Calculated properties

HSE06 predicts that a neutral V_In center (next to 3 As and 3 Sb) in ordered InAs0.4Sb0.6 in No. 12 (30-site supercell, all Δμ = 0 relative to the elemental phases) (remark: doubtful: it includes the strain energy of another functional's geometry) has a formation energy of 0.1 eV. LDA predicts that a neutral V_Y center in YSO in No. 64 (36-site supercell, all Δμ = 0 relative to the elemental phases) (remark: doubtful: it includes the strain energy of another functional's geometry) has a formation energy of 9.7 eV. PBEsol predicts that a neutral V_Nb center in NbRhNi4 in No. 216 (24-site supercell, all Δμ = 0 relative to the elemental phases) has a formation energy of 5.4 eV. PBEsol predicts that a neutral Te_i center in Na6OTe2 in No. 164 (27-site supercell, all Δμ = 0 relative to the elemental phases) has a formation energy of 1.2 eV. vdW-DF3-opt2 predicts that a neutral Mg_Y center in Mg3Y3IrAgCu in No. 143 (27-site supercell, all Δμ = 0 relative to the elemental phases) (remark: doubtful: it includes the strain energy of another functional's geometry) has a formation energy of 0.8 eV. MACE-MPA-0 (machine-learned potential) predicts that a neutral Ta vacancy (next to 13 Ta and 1 Ti) in Ti2Ta5 in I4/mmm (35-atom cell, Ta-rich) has a formation energy of 2.4 eV. SevenNet-l3i5 (machine-learned potential) gives a neutral V_O center (next to 1 Ta and 1 Ti) in Sr3Ta2TiO9 in No. 164 (30-site supercell, all Δμ = 0 relative to the elemental phases) a formation energy of 5.8 eV. MACE-MPA-0+D3(BJ) (machine-learned potential) predicts that a neutral In vacancy (site 1 of 2) in Cu4In3AlO8 in C2/m (32-atom cell, from the pure elements) has a formation energy of 4.7 eV. PBEsol predicts that a neutral Si-on-Ge antisite in GeSiC in P-3m1 (24-atom cell, from the pure elements) has a formation energy of -0.5 eV. r2SCAN+rVV10 gives a neutral V_Li center (4-fold site) in Li2SO4 in No. 63 (42-site supercell, all Δμ = 0 relative to the elemental phases) (remark: doubtful: it includes the strain energy of another functional's geometry) a formation energy of 5.6 eV. PET-OMat-S (machine-learned potential) gives a neutral Si vacancy (site 1 of 3) in Si6C5Ge in P-4m2 (48-atom cell, from the pure elements) (remark: doubtful: a label or description may not fit the structure that was computed) a formation energy of -2.1 eV. HSE06 gives a neutral V_Ca center in CaAgF3 in No. 161 (30-site supercell, all Δμ = 0 relative to the elemental phases) (remark: doubtful: it includes the strain energy of another functional's geometry) a formation energy of 11.3 eV. PBEsol predicts that a neutral V_S center (site 1 of 3) in a sheet of Nb2RhS6 (45-site supercell, all Δμ = 0 relative to the elemental phases) has a formation energy of 2.2 eV. HSE06 predicts that a neutral V_In center (site 1 of 2) in CaIn6Sn in No. 123 (32-site supercell, all Δμ = 0 relative to the elemental phases) (remark: doubtful: it includes the strain energy of another functional's geometry) has a formation energy of 0.6 eV. LDA gives a neutral Ti vacancy in orthorhombic TiNiSi in Pnma (24-atom cell, from the pure elements) (remark: doubtful: it includes the strain energy of another functional's geometry) a formation energy of 4.1 eV. r2SCAN-L predicts that a neutral V_Ba center in BaSe3 in No. 7 (Se-rich limit, 32-atom supercell) (remark: doubtful: it includes the strain energy of another functional's geometry) has a formation energy of 1.3 eV. HSE06 predicts that a neutral B_i center in Ba2Pd6GeAs in No. 166 (30-site supercell, all Δμ = 0 relative to the elemental phases) (remark: doubtful: it includes the strain energy of another functional's geometry) has a formation energy of 1.7 eV. HSE06 predicts that a neutral V_La center in La2Cr2C3 in No. 12 (28-site supercell, all Δμ = 0 relative to the elemental phases) (remark: doubtful: it includes the strain energy of another functional's geometry) has a formation energy of 2.2 eV. PBEsol predicts that a neutral V_Ga center (next to 1 Ga and 1 Pt) in Y3PtGa3 in No. 2 (28-site supercell, all Δμ = 0 relative to the elemental phases) has a formation energy of 2.4 eV. WC predicts that a neutral Ga_In center (site 2 of 5) in ordered In0.625Ga0.375As in No. 6 (32-site supercell, all Δμ = 0 relative to the elemental phases) (remark: doubtful: it includes the strain energy of another functional's geometry) has a formation energy of -0.2 eV. MACE-MPA-0 (machine-learned potential) gives a neutral Mn_Pd center (next to 2 Fe, 2 Mn, 6 Ni and 2 Pd) in Mn2FePd3Ni6 in No. 38 (24-site supercell, all Δμ = 0 relative to the elemental phases) a formation energy of 0.4 eV. r²SCAN predicts that a neutral V_K center in KLi6TaO6 in No. 166 (56-site supercell, all Δμ = 0 relative to the elemental phases) has a formation energy of 3.6 eV. r2SCAN+rVV10 predicts that a neutral Zn_Mg center in MgCdZnO3 in No. 186 (48-site supercell, all Δμ = 0 relative to the elemental phases) has a formation energy of 2.4 eV. PBEsol gives a neutral La_Mg center (next to 4 Ca and 4 La) in Ca3Mg4La in No. 123 (32-site supercell, all Δμ = 0 relative to the elemental phases) a formation energy of 0.3 eV. r2SCAN+rVV10 predicts that a neutral V_W center (site 1 of 3) in NbW3SSe7 in No. 6 (24-site supercell, all Δμ = 0 relative to the elemental phases) (remark: doubtful: the cell, or its vacuum, may be too small for this result) has a formation energy of 3.7 eV. r2SCAN+SOC predicts that a neutral Pd_Sc center (next to 8 Pd and 6 Sc) in Sc4IrPd3 in No. 123 (32-site supercell, all Δμ = 0 relative to the elemental phases) (remark: doubtful: it includes the strain energy of another functional's geometry) has a formation energy of 0.7 eV. r²SCAN gives a neutral B interstitial in WPdNi2Ge2 in P4mm (24-atom cell, from the pure elements) a formation energy of 0.9 eV. r2SCAN+rVV10 predicts that a neutral V_W center in TaW2Mo in No. 225 (32-site supercell, all Δμ = 0 relative to the elemental phases) (remark: doubtful: it includes the strain energy of another functional's geometry) has a formation energy of 3.8 eV. SevenNet-l3i5 (machine-learned potential) gives a neutral Al-on-Cd antisite in Cd4Al6O12S in I-43m (46-atom cell, from the pure elements) a formation energy of -2.2 eV. r²SCAN gives a neutral Mg vacancy in MgRh3B in Amm2 (30-atom cell, from the pure elements) a formation energy of 2.3 eV. HSE06 predicts that a neutral V_Sr center in SrAg6As2 in No. 123 (36-site supercell, all Δμ = 0 relative to the elemental phases) (remark: doubtful: it includes the strain energy of another functional's geometry) has a formation energy of 3.8 eV. r2SCAN+D3(BJ) gives a neutral N_i center in Sc2HfIr9 in No. 123 (24-site supercell, all Δμ = 0 relative to the elemental phases) a formation energy of 0.9 eV.